Simulation summary

Crystal; System; Theory; Remark; Result
two hcp ruthenium(10-10) electrodes joined by 6.9 oxygen atoms per square nanometre; listed from the bottom up, close-packed rows parallel; LAK + Landauer transport; "the same calculation in r2SCAN missed its lab check on sharp joins of pure metals; an idealized interface"; "areal resistance 0.715 fΩ m²; electron reflection coefficient R (mean) 50.3 %; ballistic Landauer conductance per unit area 0.7041 ×10¹⁵ S/m²"
unsupported (100) thin film of fluorite-structured CeO2 (Fm-3m) with 5 cation layers; bare; HSE06 on r²SCAN+rVV10 geometries; "not checked against measurements; the k-mesh can miss a band edge"; electron affinity E_vac − EC (bulk EC, avg. of both faces) 4.79 eV
C2H4 adsorption complex on OH-covered amorphous HfO2, with 6.7 OH groups/nm²; coverage 0.84 per nm², intact; r²SCAN+rVV10; one small patch, and a learned potential made the glass; "slab deformation energy 0.06 eV; deformation energy of the adsorbate 0.00 eV; interaction energy between the distorted adsorbate and distorted surface -0.56 eV; non-local van der Waals contribution to the adsorption energy -0.25 eV; ZPE change on adsorption 0.04 eV; ω_max of the adsorbate (harmonic) 3225 cm-1"
polar orthorhombic Hf0.5Zr0.5O2 (space group 29) with cation-site Y at 6.25% and compensating O vacancies on 1.56% of the O sublattice; (111) film at -3% biaxial strain, one quasi-random Hf15Zr15Y2O63 cell; r²SCAN; not checked against measurements; "orientationally averaged static dielectric constant, clamped cell 23.4; static relative permittivity εr along the film normal at constant strain 24.3; mean electronic dielectric constant 4.81; clamped static relative permittivity along a (long axis) 19.4; low-frequency dielectric constant along [010], clamped cell 23.6; static relative permittivity εr along the polar c-axis at constant strain 27.2"
CoCp(CO)2 adsorbed on α-cristobalite SiO2(101) with 4.9 single silanols per nm²; coverage 0.61 per nm², intact; r²SCAN+rVV10; this method missed its lab check; E_ads (negative for stable adsorption) -0.81 eV
atomic F adsorbed on Mo(110) precovered with 10.7 F per nm²; 1.12 nm² cell; RPBE//rev-vdW-DF2; "the same calculation in rev-vdW-DF2 missed its lab check on clean surfaces; the layer rearranges into a higher form than its reference, and a lower one may exist; the layer has a lower arrangement that the search missed"; "adsorption energy (negative values indicate binding) -4.41 eV; shift in adsorption energy vs. the clean surface (positive if weaker) 0.20 eV"
interstitial O in a stack of monoclinic HfO2(010) between Pt(111) electrodes; 2.9 Å inside the electrode from interface 1, 9.4×10¹³ per cm²; HSE06; "one site in one model; run without spin; only its sign was checked against measurements"; shift in electron barrier height (positive if the EWF increases) 0.03 eV
amorphous InGaZnO4 (cooled at 3 K/ps); O atom (bonded to 1 In and 1 Ga at 1.78 to 2.04 Å), defect-free, quenched sample 8; r²SCAN with semicore states; "such values missed their lab check; a learned potential made the glass"; oxygen-17 quadrupolar coupling C_Q -4.29 MHz
interstitial C at the coincidence interface of tetragonal WSi2(110) with N-terminated TiN(111); one solute atom per 0.71 nm², matched at 4:9 surface cells, rotated by 0.2°, TiN strained by 1.2% and 0.4%; RPBE; "the same calculation in r2SCAN missed its lab check; an idealized interface, with no sites tried inside the TiN"; ΔW_sep per solute atom (Rice-Wang), solute on the WSi2 fracture surface, negative for embrittlement -0.51 eV
non-crystalline In–Ga–Zn oxide with [In]:[Ga]:[Zn] = 2:1:2; "In atom (with a share of the trapped electrons; neighbours O at 2.15, 2.19, 2.32, 2.44 and 2.61 Å; nearest metal In at 2.83 Å; 2.63 Å from the defect) at interstitial H (charge -1; as a hydroxyl; nearest metals Ga at 2.3 Å, In at 2.4 Å, In at 2.6 Å, Zn at 2.7 Å and In at 2.9 Å)"; HSE06 ΔSCF on r²SCAN geometries; "not checked against measurements; a learned potential made the glass; metals trap two of the electrons, and in HSE06 such forms are almost never as stable as charge +1; without the cell's charged background, about 0.2 eV higher per unit of positive charge"; In 3d BE shift vs. mean In BE of the defect-free film -0.26 eV
bare Si(100) in the p(2×2) buckled-dimer reconstruction; Br atom (bonded to Si of the surface) of reacted TiBr4 (split into Br3Ti (on Si) and Br (on Si)), coverage 0.85 per nm²; HSE06 ΔSCF on r²SCAN+rVV10 geometries; "its lab check passed, but had no case like this; other products may be lower"; binding energy Eb of the bromine 3d5/2 level with respect to the vacuum level of the surface without adsorbates (calibrated to one measured line) 73.92 eV
bare Ti(0001); etch step CHF3(g) → CHF (on 3 Ti) + 2 F (each on 3 Ti) (CHF3 breaking its C-F bond), 1.19 nm² cell; rev-vdW-DF2//r²SCAN+rVV10; "not checked against measurements; its electronic state is in doubt; r2SCAN+rVV10's magnetism here may be an artefact"; "adsorption energy before reaction (negative if bound) -0.17 eV; reaction energy with the separated reactants as the zero of energy -6.83 eV"